tantalum nickel germanide (Ta₂NiGe) (P2₁/m, no. 11) | DFT-r2SCAN | Fermi-level density of states g(EF) in the presence of SOC: 0.70 per eV per atom
cesium strontium bromide (CsSr₂Br₅) (Immm, no. 71) | r²SCAN+rVV10 | electric field gradient Vzz at Cs: -4.79 ×10²¹ V/m² | electric field gradient asymmetry η at the cesium nucleus: 0.54 | absolute value of eQV_zz/h at the cesium nucleus: 0.397 MHz | Cs NQR frequency ν_NQR (highest line): 0.083 MHz | electric field gradient Vzz at Sr: -2.13 ×10²¹ V/m² | electric field gradient asymmetry η at the strontium nucleus: 0.44